{"formula": "beta-silicon nitride", "sg": "#176", "case": "bismuth atom occupying a silicon lattice site, net spin 1 μB at charge 0 and 0 μB at charge -1, in a metastable form at charge 0", "xc": "DD-r²SCAN", "remark": "it has rearranged away from the named sites; one charge is never the lowest (negative U); such values missed their lab check", "Franck–Condon relaxation energy in charge state 0 after a vertical transition from charge state -1 [eV]": 0.95, "S (q = 0, from the q = -1 geometry)": 13, "effective phonon energy ħΩ in charge state 0, along the 0/-1 configuration coordinate [meV]": 67, "Franck–Condon relaxation energy in charge state -1 after a vertical transition from charge state 0 [eV]": 1.01, "S (q = -1, from the q = 0 geometry)": 12, "effective phonon energy ħΩ in charge state -1, along the 0/-1 configuration coordinate [meV]": 75}
{"formula": "monoclinic hafnium oxide", "sg": "#14", "case": "magnesium atom occupying a hafnium lattice site, net spin 0 μB at charge 0 and 1 μB at charge -1", "xc": "HSE06", "remark": "one charge is never the lowest (negative U); such values missed their lab check", "Franck–Condon relaxation energy in charge state -1 after a vertical transition from charge state 0 [eV]": 4.12}
{"formula": "alpha-gallium nitride", "case": "arsenic–vacancy defect pair (As_N–V_Ga), net spin 1 μB at charge 0 and 0 μB at charge -1", "xc": "HSE06", "remark": "the same atoms are lower as another defect; it has rearranged away from the named sites; one charge is never the lowest (negative U); such values missed their lab check", "Franck–Condon relaxation energy in charge state 0 after a vertical transition from charge state -1 [eV]": 1.69, "Franck–Condon relaxation energy in charge state -1 after a vertical transition from charge state 0 [eV]": 0.89}
{"formula": "diamond-cubic germanium", "case": "substitutional titanium dopant, net spin 0 μB at charge 0 and 1 μB at charge -1", "xc": "HSE06", "remark": "such values missed their lab check", "Franck–Condon relaxation energy in charge state 0 after a vertical transition from charge state -1 [eV]": 0.03, "S (q = 0, from the q = -1 geometry)": 2.2, "effective phonon energy ħΩ in charge state 0, along the 0/-1 configuration coordinate [meV]": 15, "Franck–Condon relaxation energy in charge state -1 after a vertical transition from charge state 0 [eV]": 0.03, "S (q = -1, from the q = 0 geometry)": 2.1, "effective phonon energy ħΩ in charge state -1, along the 0/-1 configuration coordinate [meV]": 15}